DFT results

With MACE-MPA-0 (machine-learned potential), we obtain for lanthanum lutetium oxide(100) (Pnma, No. 62) (9.0 Å slab) a specific surface energy of 1.09 J/m^2.
With PET-OMat-S (machine-learned potential), we obtain for Sc2TaNbRu4Si4 (Pm, No. 6) a shear sound speed (polycrystalline) of 3.200 km/s and an elastic Debye temperature θ_D of 427.9 K.